Ni3Pt7 in P4/mmm / DFT (r2SCAN) / density 18.22 g/cm³ / energy above competing phases 21 meV/atom / cohesive energy 5.47 eV/atom / states at Fermi level 1.20 per eV per atom
tetragonal Bi2TmO4Br in P4/mmm / the study of doping limits (r²SCAN, against HSE06's band edges) / n-type doping limit below the conduction-band bottom -0.58 eV / p-type doping limit above the valence-band top 0.73 eV